First-principles data

1. orthorhombic Cs<sub>2</sub>Cd<sub>3</sub>Te<sub>4</sub> in Ibam: r²SCAN+rVV10 density of states effective mass for electrons 0.21 m0, effective density of states for electrons at T = 300 K 2.5e+18 cm^-3, energy distance from the lowest conduction band to the next 0.24 eV, hole effective mass m<sub>h</sub>* 0.77 m0, m<sub>dh</sub>* 1.1 m0, effective density of states at the valence band edge at 300 K 2.8e+19 cm^-3
2. triclinic C<sub>20</sub>H<sub>14</sub>O<sub>4</sub> in P-1: r²SCAN+rVV10 density of states effective mass for electrons 7.4 m0, effective density of states for electrons at T = 300 K 5e+20 cm^-3, energy distance from the lowest conduction band to the next 0.01 eV, hole effective mass m<sub>h</sub>* 33 m0, m<sub>dh</sub>* 9.6 m0, effective density of states at the valence band edge at 300 K 7.4e+20 cm^-3
3. orthorhombic Mg<sub>14</sub>ZnVO<sub>16</sub> in Pmmm: r²SCAN+U density of states effective mass for electrons 0.38 m0, effective density of states for electrons at T = 300 K 5.9e+18 cm^-3, separation between the lowest conduction band and the next one of the same spin 1.49 eV, m<sub>dh</sub>* 28 m0, effective density of states at the valence band edge at 300 K 3.8e+21 cm^-3, splitting between the top valence band and the next same-spin band 0.00 eV
4. In11Sb3O24 in P1: r²SCAN density of states effective mass for electrons 0.21 m0, effective density of states for electrons at T = 300 K 2.4e+18 cm^-3, energy distance from the lowest conduction band to the next 2.79 eV, hole effective mass m<sub>h</sub>* 9.2 m0, m<sub>dh</sub>* 11 m0, effective density of states at the valence band edge at 300 K 8.9e+20 cm^-3
5. cubic Rb<sub>4</sub>U<sub>3</sub>SnO<sub>12</sub> in Im-3m: r²SCAN density of states effective mass for electrons 21 m0, effective density of states for electrons at T = 300 K 2.4e+21 cm^-3, energy distance from the lowest conduction band to the next 0.00 eV, hole effective mass m<sub>h</sub>* 43 m0, m<sub>dh</sub>* 13 m0, effective density of states at the valence band edge at 300 K 1.1e+21 cm^-3
6. monoclinic BaGeS<sub>3</sub> in P2<sub>1</sub>/c: r²SCAN+rVV10 density of states effective mass for electrons 0.80 m0, effective density of states for electrons at T = 300 K 1.8e+19 cm^-3, energy distance from the lowest conduction band to the next 0.01 eV, hole effective mass m<sub>h</sub>* 1.8 m0, m<sub>dh</sub>* 2.0 m0, effective density of states at the valence band edge at 300 K 7e+19 cm^-3
7. KH2PO4 in I-42d: r²SCAN density of states effective mass for electrons 0.52 m0, effective density of states for electrons at T = 300 K 9.3e+18 cm^-3, energy distance from the lowest conduction band to the next 2.32 eV, hole effective mass m<sub>h</sub>* 20 m0, m<sub>dh</sub>* 27 m0, effective density of states at the valence band edge at 300 K 3.5e+21 cm^-3
8. monoclinic Ba<sub>2</sub>AgGaS<sub>4</sub> in P2<sub>1</sub>/c: r²SCAN+rVV10 density of states effective mass for electrons 0.58 m0, effective density of states for electrons at T = 300 K 1.1e+19 cm^-3, energy distance from the lowest conduction band to the next 0.05 eV, hole effective mass m<sub>h</sub>* 1.1 m0, m<sub>dh</sub>* 1.9 m0, effective density of states at the valence band edge at 300 K 6.8e+19 cm^-3